Calculated properties

We ran DFT-r2SCAN on La2RhAg intermetallic [R3m] and found that its plasma frequency is 2.50 eV, its rms Fermi velocity is 3.86 ×10⁵ m/s, its resistivity times mean free path is 32.4 ×10⁻¹⁶ Ω m², its lowest plasma frequency is 2.30 eV, its highest plasma frequency is 2.60 eV and its resistivity times mean free path along best axis is 30.9 ×10⁻¹⁶ Ω m².